formula	space group	theory	C11 [GPa]	C12 [GPa]	C13 [GPa]	C33 [GPa]	C44 [GPa]	C66 [GPa]
ZnGa4	P4/mmm	r2SCAN meta-GGA	72.0	47.7	48.4	124	0.5	22.6
NiPtZn2	P4/mmm	r2SCAN meta-GGA	250	133	161	225	98.7	94.1